DFT (r2SCAN) gives monoclinic Ga3CuIn2O6 [C2/m] a Cu–neighbour distance averaged over the 2 closest atoms of 2.021 Å and an In–neighbour distance averaged over the 2 closest atoms of 2.227 Å.